First-principles data

## B2OsSc in Pnma, axes b < a < c
r²SCAN results
length of lattice vector a: 5.641 Å
b-axis lattice constant: 5.181 Å
lattice parameter c: 6.164 Å

## zinc blende AlN with Mg on 12.5% of the cation sites and Ti on 12.5% of the cation sites, stress-free, one quasi-random Al36Mg6Ti6N48 cell
LDA results
remark: not checked against measurements
unit-cell dimension a: 4.404 Å

## wurtzite Al0.75Sc0.25N co-doped with Zn (2.08% of cation sites) and Zr (2.08% of cation sites), stress-free, one quasi-random Al34Sc12ZrZnN48 cell
LDA results
remark: not checked against measurements
unit-cell dimension a: 3.214 Å
lattice constant c: 4.957 Å

## Sn3Sr in R-3m
r²SCAN results
a (hexagonal axes): 6.914 Å
hexagonal lattice constant c: 34.503 Å

## zinc blende Al0.67Sc0.33N doped with Hf on 12.5% of cation sites, charge-compensated by cation vacancies on 4.17% of cation sites, stress-free, one quasi-random Al24Sc16Hf6N48 cell
r²SCAN results
remark: not checked against measurements
unit-cell dimension a: 4.628 Å

## wurtzite GaN with Sc on 16.7% of the cation sites, (0001) film at +2% biaxial strain, one quasi-random Ga40Sc8N48 cell
r²SCAN+rVV10 results
remark: not checked against measurements
unit-cell dimension a: 3.300 Å
lattice constant c: 5.117 Å

## Ti5Si3 in P63/mcm
r²SCAN results
length of lattice vector a: 7.444 Å
lattice parameter c: 5.112 Å
experiment: a = 7.465, c = 5.162 Å (Mn5Si3 type)

## B-substituted wurtzite AlN (4.17% cation-site substitution), (0001) film at -2% biaxial strain, one quasi-random Al46B2N48 cell
PBEsol results
remark: not checked against measurements
unit-cell dimension a: 3.029 Å
lattice constant c: 5.006 Å

## rutile-phase TiO2, (001) film strained 50% of the way to the lattice of RuO2, space group P42/mnm, the ideal rutile cell's axes a ≤ b
LDA results
remark: not checked against measurements
length of lattice vector a: 4.491 Å
b lattice parameter: 4.491 Å
lattice parameter c: 2.946 Å
cell volume divided by the number of formula units: 29.71 Å3

## V- and N-doped o-HfO2 (Pca2₁), V on 12.5% of cation sites and N on 6.25% of anion sites, stress-free, one quasi-random Hf28V4O60N4 cell
LDA results
remark: not checked against measurements
unit-cell dimension a: 5.216 Å
unit-cell parameter b: 4.950 Å
lattice constant c: 4.989 Å

## wurtzite GaN co-doped with Mg (16.7% of cation sites) and Si (16.7% of cation sites), (0001) film at +2% biaxial strain, one quasi-random Ga32Mg8Si8N48 cell
PBEsol results
remark: not checked against measurements
unit-cell dimension a: 3.235 Å
lattice constant c: 5.080 Å

## B3-type AlN with cation-site occupancies of 8.33% Mg and 4.17% Ta, stress-free, one quasi-random Al42Mg4Ta2N48 cell
PBEsol results
remark: not checked against measurements
unit-cell dimension a: 4.423 Å

## BaHg in Pm-3m
r²SCAN results
length of lattice vector a: 4.163 Å
experiment: a = 4.133 Å (CsCl type)

## halite-type ZnO with magnesium replacing 66.7% of the host cations, stress-free, one quasi-random Mg32Zn16O48 cell
r²SCAN+rVV10 results
remark: not checked against measurements
unit-cell dimension a: 4.216 Å

## (001)-stacked superlattice of perovskite-structured SrTiO3 and SrSnO3, 1 and 1 cation planes in turn, stress-free, space group P1, pseudocubic axes a ≤ b
LDA results
remark: not checked against measurements; its symmetry isn't settled
length of lattice vector a: 3.906 Å
b lattice parameter: 3.919 Å
lattice parameter c: 3.958 Å
cell volume divided by the number of formula units: 60.60 Å3
average bond angle at the anions bridging octahedra: 164.4 degrees
greatest deviation of any interaxial angle from 90°: 0.3 degrees

## anatase TiO2 with 1 Al for Ti and 1 interstitial H in 8 formula units, lowest arrangement found, stress-free, space group P1, the ideal anatase cell's axes a ≤ b
LDA results
remark: not checked against measurements
length of lattice vector a: 3.725 Å
b lattice parameter: 3.734 Å
lattice parameter c: 9.438 Å
cell volume divided by the number of formula units: 32.82 Å3
greatest deviation of any interaxial angle from 90°: 0.3 degrees

## wurtzite Al0.67Sc0.33N with In on 8.33% of the cation sites, stress-free, one quasi-random Al28Sc16In4N48 cell
LDA results
remark: not checked against measurements
unit-cell dimension a: 3.272 Å
lattice constant c: 5.006 Å

## wurtzite GaN with La on 33.3% of the cation sites, (0001) film at +3% biaxial strain, one quasi-random Ga32La16N48 cell
PBEsol results
remark: not checked against measurements
unit-cell dimension a: 3.534 Å
lattice constant c: 5.343 Å

## ZrO2 (polar orthorhombic Pca2₁) doped with Al on 6.25% of the cation sublattice and charge-balanced by vacancies on 1.56% of O sites, (001) film at 0% biaxial strain, one quasi-random Zr30Al2O63 cell
LDA results
remark: not checked against measurements
unit-cell dimension a: 5.190 Å
unit-cell parameter b: 5.000 Å
lattice constant c: 5.018 Å

## polar o-ZrO2 co-doped on the cation sublattice with La (12.5%) and Ta (12.5%), stress-free, one quasi-random Zr24La4Ta4O64 cell
LDA results
remark: not checked against measurements; the polar phase is strongly distorted
unit-cell dimension a: 5.247 Å
unit-cell parameter b: 5.076 Å
lattice constant c: 5.107 Å

## layered hexagonal AlN alloyed with Lu (16.7% of the cation sublattice), flat layers imposed, clamped to the wurtzite phase's (0001) plane at +1% biaxial strain, one quasi-random Al40Lu8N48 cell
LDA results
remark: not checked against measurements
unit-cell dimension a: 3.220 Å
lattice constant c: 4.443 Å

## Mg/La co-doped SrHfO3 perovskite (1 Mg replacing Hf and 2 La replacing Sr per 8 f.u.), lowest arrangement found, stress-free, space group P1, pseudocubic axes a ≤ b ≤ c
r²SCAN+rVV10 results
remark: not checked against measurements
length of lattice vector a: 4.060 Å
b lattice parameter: 4.064 Å
lattice parameter c: 4.064 Å
cell volume divided by the number of formula units: 67.06 Å3
average bond angle at the anions bridging octahedra: 155.5 degrees
greatest deviation of any interaxial angle from 90°: 0.5 degrees

## cubic zinc-blende Al0.75Sc0.25N with 12.5% of the cations substituted by Gd, stress-free, one quasi-random Al30Sc12Gd6N48 cell
PBEsol results
remark: not checked against measurements
unit-cell dimension a: 4.602 Å

## CaTiO3 perovskite (1 Y replacing Ti, 1 H interstitial, 8-f.u. cell), lowest arrangement found, stress-free, space group P1, pseudocubic axes a ≤ b ≤ c
PBEsol results
remark: not checked against measurements
length of lattice vector a: 3.834 Å
b lattice parameter: 3.871 Å
lattice parameter c: 3.892 Å
cell volume divided by the number of formula units: 57.74 Å3
average bond angle at the anions bridging octahedra: 150.0 degrees
greatest deviation of any interaxial angle from 90°: 1.8 degrees

## zinc blende ZnO with Be on 33.3% of the cation sites, stress-free, one quasi-random Zn32Be16O48 cell
r²SCAN+rVV10 results
remark: not checked against measurements
unit-cell dimension a: 4.282 Å

## polar orthorhombic (Pca21) HfO2 with Si on 6.25% of the cation sites, (001) film at 0% biaxial strain, one quasi-random Hf30Si2O64 cell
r²SCAN+rVV10 results
remark: not checked against measurements
unit-cell dimension a: 5.270 Å
unit-cell parameter b: 4.988 Å
lattice constant c: 5.017 Å

## CuSi4Zr2 in Cmcm, axes c < a < b
r²SCAN results
length of lattice vector a: 3.691 Å
b-axis lattice constant: 33.035 Å
lattice parameter c: 3.675 Å

## layered hexagonal (held flat) Al0.75Sc0.25N with Mg on 12.5% of the cation sites and compensating vacancies on 4.17% of the N sites, stress-free, one quasi-random Al30Sc12Mg6N46 cell
r²SCAN results
remark: not checked against measurements
unit-cell dimension a: 3.438 Å
lattice constant c: 4.280 Å

## rutile TiO2 with 1 Ti replaced by Pb and 2 interstitial hydrogen in a supercell of 8 formula units, lowest arrangement found, stress-free, space group Cm, the ideal rutile cell's axes a ≤ b
PBEsol results
remark: not checked against measurements
length of lattice vector a: 4.856 Å
b lattice parameter: 5.089 Å
lattice parameter c: 2.986 Å
cell volume divided by the number of formula units: 36.37 Å3
greatest deviation of any interaxial angle from 90°: 9.7 degrees

## layered hexagonal Al0.83Sc0.17N alloyed with Ga (16.7% of the cation sublattice), flat layers imposed, stress-free, one quasi-random Al32Sc8Ga8N48 cell
r²SCAN+rVV10 results
unit-cell dimension a: 3.364 Å
lattice constant c: 4.287 Å

## Hf0.5Zr0.5O2 (polar orthorhombic Pca2₁) doped with Sc on 12.5% of the cation sublattice and charge-balanced by vacancies on 3.12% of O sites, stress-free, one quasi-random Hf14Zr14Sc4O62 cell
PBEsol results
remark: not checked against measurements
unit-cell dimension a: 5.209 Å
unit-cell parameter b: 5.038 Å
lattice constant c: 5.076 Å

## SrSnO3 with the perovskite structure, (001) film at -3% biaxial strain, space group I4/mcm, pseudocubic axes a ≤ b
LDA results
remark: not checked against measurements
length of lattice vector a: 3.886 Å
b lattice parameter: 3.886 Å
lattice parameter c: 4.142 Å
cell volume divided by the number of formula units: 62.54 Å3
average bond angle at the anions bridging octahedra: 160.9 degrees